DFT results

At the rev-vdW-DF2//r²SCAN+rVV10 level, the reaction O-H* + MoCl5 → O-MoCl4* + HCl at a full inhibitor layer of methanesulfonic acid (bound by MeSO3H + OH* → CH3SO3* + H2O; 3.4 per nm²), less one molecule per cell, on non-crystalline SiO2 with 4.1 surface OH groups per square nanometer (A = 1.45 nm² per cell) (remark: not checked against measurements; an unconfirmed saddle; one patch of a glass that a learned potential made; the slab has a lower form) shows a transition-state energy referenced to the reactants at infinite separation of 0.97 eV, an activation barrier from the adsorbed state of 1.76 eV and an inhibitor-induced shift in transition-state energy (inhibited minus uninhibited surface, each at its best site) of 1.28 eV.
According to rev-vdW-DF2 on r²SCAN+rVV10 geometries, the reaction Si-H + H2S → Si-SH + H2 of one molecule with one Si-H bond in Si44N62H26 supercell representing amorphous SiN:H with 20 at% H (a single 1.48 Å bond taken as typical, Si under attack has 1 Si–H and 3 Si–N bonds, leaving H is bonded to 1 Si) (remark: not checked against measurements; the glass is a bond-switching model) has an initial-state energy (molecule next to the bond) referenced to the free gas and the bare glass of 0.59 eV.